DFT results

Q: What does PBEsol give for the (010) surface of Ta2O5 (Pmmn, #59) (6.5 Å thick film)?
A: The average nearest-neighbor distance is 1.926 Å, the slab thickness d between the centres of the outermost atoms is 4.522 Å and the minimum nearest-neighbour distance is 1.879 Å.

Task: estimate the PBE result for the (11-20) surface of Ge6SiC (P3m1, #156) (3.9 Å thick film).
Answer: average nearest-neighbor distance 2.210 Å, slab thickness d between the centres of the outermost atoms 2.807 Å and minimum nearest-neighbour distance 1.900 Å

Task: estimate the PBEsol result for the (001) surface of PdNiSi2 (P21, #4) (9.3 Å thick film).
Answer: average nearest-neighbor distance 2.400 Å, slab thickness d between the centres of the outermost atoms 7.506 Å and minimum nearest-neighbour distance 2.359 Å

Q: What does PBEsol give for the (11-20) surface of θ-TaN (P-6m2) (5.9 Å film)?
A: The average nearest-neighbor distance is 2.102 Å, the slab thickness d between the centres of the outermost atoms is 4.178 Å and the minimum nearest-neighbour distance is 2.046 Å.

Q: What does PBE give for the (0001) surface of D019 MoCo3 (P63/mmc) (4.1 Å film)?
A: The average nearest-neighbor distance is 2.403 Å, the slab thickness d between the centres of the outermost atoms is 1.979 Å and the minimum nearest-neighbour distance is 2.403 Å.

Task: estimate the r2SCAN+D3(BJ) result for a two-dimensional (2D) nanosheet of Hf2S2SeTe (Pm, #6) (number of layers: 1).
Answer: average nearest-neighbor distance 2.612 Å, thickness t measured between outermost atomic centres 3.235 Å, lattice parameter a 3.745 Å and b 6.473 Å

Q: What does PBEsol give for the (10-10) surface of Ta2NbN3 (P-62m, #189) (4.5 Å thick film)?
A: The average nearest-neighbor distance is 2.003 Å, the slab thickness d between the centres of the outermost atoms is 3.415 Å and the minimum nearest-neighbour distance is 1.992 Å.

Q: What does PBE give for a sheet of Hf4SeS3Te4?
A: The average nearest-neighbor distance is 2.678 Å, the thickness t measured between outermost atomic centres is 3.418 Å, the lattice parameter a is 7.625 Å, the mean bond length at the Se site for 3-fold coordination is 2.685 Å and the mean bond length at the S site for 3-fold coordination is 2.547 Å.

Task: estimate the PBE+D3(BJ) result for a two-dimensional (2D) nanosheet of InSbSTe2 (R3m, #160) (2L).
Answer: average nearest-neighbor distance 2.850 Å, thickness t measured between outermost atomic centres 16.21 Å and average interlayer distance d 9.409 Å

Task: estimate the PBE result for the (010) surface of In4NPAs2 (Cm, #8) (4.1 Å thick film).
Answer: average nearest-neighbor distance 2.336 Å, slab thickness d between the centres of the outermost atoms 3.553 Å and minimum nearest-neighbour distance 2.084 Å

Task: estimate the PBEsol result for the (010) surface of LiTaO3 (Cmcm) (7.5 Å film).
Answer: average nearest-neighbor distance 1.857 Å, slab thickness d between the centres of the outermost atoms 6.036 Å and minimum nearest-neighbour distance 1.778 Å

Q: What does PBE give for the (101) surface of Ca3Cu2O4Cl2 (I4/mmm, #139) (3.8 Å thick film)?
A: The average nearest-neighbor distance is 2.183 Å, the slab thickness d between the centres of the outermost atoms is 3.695 Å and the minimum nearest-neighbour distance is 1.925 Å.

Q: What does PBEsol give for the (010) surface of Hf2Zr3N5 (Immm, #71) (9.1 Å thick film)?
A: The average nearest-neighbor distance is 2.190 Å, the slab thickness d between the centres of the outermost atoms is 7.015 Å and the minimum nearest-neighbour distance is 2.108 Å.

Q: What does PBE give for a thin film exposing the (100) face of YScN2 (approximately 8 Å thick, {110} in cubic notation, with gallium replacing the outermost yttrium)?
A: The average nearest-neighbor distance is 2.064 Å, the thickness t measured between outermost atomic centres is 6.641 Å and the first-neighbor distance from a substitutional site to the film's host atoms is 1.859 Å.

Task: estimate the r2SCAN+D3(BJ) result for a two-dimensional (2D) nanosheet of rhombohedral Bi2Te3 (R-3m, #166) (number of layers: 1).
Answer: average nearest-neighbor distance 3.095 Å, thickness t measured between outermost atomic centres 7.550 Å and lattice parameter a 4.374 Å

Task: estimate the PBEsol result for the (010) surface of AgGaSeTe (Cc, #9) (8.6 Å thick film).
Answer: average nearest-neighbor distance 2.519 Å, slab thickness d between the centres of the outermost atoms 7.572 Å and minimum nearest-neighbour distance 2.427 Å

Q: What does PBE give for the (001) surface of Ir2Co3 (Immm, #71) (12.9 Å thick film)?
A: The average nearest-neighbor distance is 2.469 Å, the slab thickness d between the centres of the outermost atoms is 11.32 Å and the minimum nearest-neighbour distance is 2.447 Å.

Task: estimate the PBE result for the (100) surface of monoclinic Ga2O3 (12.1 Å thick film).
Answer: average nearest-neighbor distance 1.888 Å, slab thickness d between the centres of the outermost atoms 10.21 Å and minimum nearest-neighbour distance 1.851 Å

Q: What does PBE give for the (0001) surface of hexagonal WSi2 (P6422) (11.1 Å film)?
A: The average nearest-neighbor distance is 2.508 Å, the slab thickness d between the centres of the outermost atoms is 9.008 Å and the minimum nearest-neighbour distance is 2.441 Å.

Q: What does PBE give for the (100) surface of LaZnSbO (P4/nmm) (8.5 Å film)?
A: The average nearest-neighbor distance is 2.472 Å, the slab thickness d between the centres of the outermost atoms is 6.819 Å and the minimum nearest-neighbour distance is 2.227 Å.

Q: What does PBEsol give for the (100) surface of LaTeF (P4/nmm) (6.4 Å film)?
A: The average nearest-neighbor distance is 2.720 Å, the slab thickness d between the centres of the outermost atoms is 6.113 Å and the minimum nearest-neighbour distance is 2.351 Å.

Task: estimate the PBEsol result for the (010) surface of TiPdSi2 (Pmc21, #26) (4.8 Å thick film).
Answer: average nearest-neighbor distance 2.411 Å, slab thickness d between the centres of the outermost atoms 3.963 Å and minimum nearest-neighbour distance 2.349 Å

Q: What does PBE give for the (0001) surface of quartz (SiO2) (P3121, #152) (9.2 Å thick film)?
A: The average nearest-neighbor distance is 1.599 Å, the slab thickness d between the centres of the outermost atoms is 8.429 Å and the minimum nearest-neighbour distance is 1.527 Å.

Task: estimate the PBE result for the (100) surface of rutile VO2 (P42/mnm) (11.5 Å film).
Answer: average nearest-neighbor distance 1.862 Å, slab thickness d between the centres of the outermost atoms 11.16 Å and minimum nearest-neighbour distance 1.753 Å